Simulation summary

| Compound | Space group | Case | Functional | Remark | Result |
|---|---|---|---|---|---|
| Li2AuGe | F-43m | - | GGA-PBEsol | - | D(E) averaged from about 0.4 eV below to about 0.4 eV above EF 0.242 states/eV per atom |
| Mg₂TiSn | P4/mmm, No. 123 | - | HSE | - | D(E) averaged from about 0.4 eV below to about 0.4 eV above EF 0.429 states/eV per atom |
| TiIrSi | Pnma | Li substituting for Ti, 1 in 8 | HSE | - | D(E) averaged from about 0.4 eV below to about 0.4 eV above EF 0.298 states/eV per atom |
| Y₄Ni₃Bi₈ | P4̄m2, No. 115 | - | optB86b-vdW | - | D(E) averaged from about 0.4 eV below to about 0.4 eV above EF 0.577 states/eV per atom |
| NpAl₂ | Fd3̄m, No. 227 | Np_{Al}⁰ defect, 24-atom simulation cell | TASK | doubtful: the cells may be in different spin or electronic states, so their differences needn't come from the stated change | D(E) averaged from about 0.4 eV below to about 0.4 eV above EF 1.128 states/eV per atom; spin polarization near EF 51.42 %; total spin moment per cell 35.94 Bohr magnetons; maximum site-projected spin moment 4.174 Bohr magnetons |
| W₂Ru₃Ir₃ | P6̄m2, No. 187 | V_{Ir}⁰ defect, 24-atom simulation cell | HSE | - | D(E) averaged from about 0.4 eV below to about 0.4 eV above EF 0.422 states/eV per atom |
| Au₂Ag₅Zn₄ | C2/m, No. 12 | - | optB88-vdW | - | D(E) averaged from about 0.4 eV below to about 0.4 eV above EF 0.229 states/eV per atom |
| Y₂Rh₃Cu | R3̄m, No. 166 | Au_{Cu} defect, 1 out of 4 | r²SCAN | - | D(E) averaged from about 0.4 eV below to about 0.4 eV above EF 0.701 states/eV per atom |